First-principles data

DD-r2SCAN run on diamond cubic Si [Fd-3m], interstitial Cu, in its lowest form at each charge finished: relaxation volume (charge +1, Fermi level at the valence band top) = 5.6 Å³, relaxation volume (charge +1, Fermi level at the conduction band bottom) = 2.8 Å³, slope of the formation energy with tensile biaxial strain in the (001) plane (charge +1, Fermi level at the valence band top) = -44 meV/%, slope of the formation energy with tensile strain under uniaxial stress along [110] (charge +1, Fermi level at the valence band top) = -20 meV/%
HSE06 run on 4H-SiC [P6₃mc], O_C–Oᵢ, in its lowest form at each charge (remark: not checked against measurements) finished: relaxation volume (charge 0) = 9.8 Å³, slope of the formation energy with tensile biaxial strain in the (001) plane (charge 0) = -255 meV/%, slope of the formation energy with tensile strain under uniaxial stress along [100] (charge 0, minimum over orientations) = -145 meV/%, slope of the formation energy with tensile strain under uniaxial stress along [100] (charge 0, maximum over orientations) = -13 meV/%
r2SCAN run on monoclinic HfO₂ [P2₁/c], N_O–Liᵢ, in its lowest form at each charge (remark: the pair may not be bound; not checked against measurements) finished: relaxation volume (charge +2, Fermi level at the valence band top) = 5.9 Å³, relaxation volume (charge +2, Fermi level at the conduction band bottom) = 7.6 Å³, slope of the formation energy with tensile biaxial strain in the (001) plane (charge +2, Fermi level at the valence band top) = -67 meV/%, slope of the formation energy with tensile strain under uniaxial stress along [100] (charge +2, Fermi level at the valence band top) = 8 meV/%
HSE06 run on wurtzite AlN [P6₃mc], Hᵢ, in its lowest form at each charge (remark: not checked against measurements) finished: relaxation volume (charge -1, Fermi level at the valence band top) = 4.0 Å³, relaxation volume (charge -1, Fermi level at the conduction band bottom) = -3.0 Å³, slope of the formation energy with tensile biaxial strain in the (001) plane (charge -1, Fermi level at the valence band top) = -124 meV/%, slope of the formation energy with tensile strain under uniaxial stress along [100] (charge -1, Fermi level at the valence band top) = -44 meV/%